First-principles data

When Ag₂InMgTe₄ [I4̄] is calculated with r²SCAN+rVV10, the single-crystal elastic constant C16 is 0.4 GPa.

We ran r²SCAN on La3Au4In2 [C2/m] and found that its single-crystal elastic constant C46 is -13.5 GPa.

We ran r²SCAN on AlCuLu [P6̄2m] and found that its single-crystal elastic constant C11 is 152 GPa, its single-crystal elastic constant C12 is 59.1 GPa, its single-crystal elastic constant C13 is 83.6 GPa, its single-crystal elastic constant C33 is 121 GPa and its single-crystal elastic constant C44 is 79.8 GPa.

We ran r²SCAN+U on graftonite Fe3(PO4)2 [P21/c] and found that its single-crystal elastic constant C46 is 6.9 GPa.

We ran r²SCAN+rVV10 on BaS₂Se [P4̄2₁m] and found that its single-crystal elastic constant C11 is 73.6 GPa, its single-crystal elastic constant C12 is 37.0 GPa, its single-crystal elastic constant C13 is 22.0 GPa, its single-crystal elastic constant C33 is 67.9 GPa, its single-crystal elastic constant C44 is 29.3 GPa and its single-crystal elastic constant C66 is 39.2 GPa.

We ran r²SCAN on AuGeSc [F4̄3m] and found that its single-crystal elastic constant C11 is 147 GPa, its single-crystal elastic constant C12 is 88.7 GPa and its single-crystal elastic constant C44 is 62.2 GPa.

When C₂₀H₁₇F₅N₂O₂ [P1] is calculated with r²SCAN+rVV10, the single-crystal elastic constant C44 is 8.3 GPa, the single-crystal elastic constant C55 is 9.4 GPa, the single-crystal elastic constant C66 is 3.6 GPa, the single-crystal elastic constant C14 is 1.2 GPa, the single-crystal elastic constant C15 is 2.4 GPa and the single-crystal elastic constant C16 is 0.6 GPa.

We ran r²SCAN on NaBa3AuO6 [R-3c] and found that its single-crystal elastic constant C11 is 158 GPa, its single-crystal elastic constant C12 is 70.6 GPa, its single-crystal elastic constant C13 is 52.3 GPa, its single-crystal elastic constant C33 is 151 GPa, its single-crystal elastic constant C44 is 43.7 GPa and its single-crystal elastic constant C14 is -1.9 GPa.